Calculated properties

| compound | symmetry | system | theory | electron affinity [eV] |
|---|---|---|---|---|
| Ba$_2$NF(10$\bar{1}$0) | #166 | t$_{film}$ = 3.4 Å | r2SCAN+D3(BJ) | 1.42 |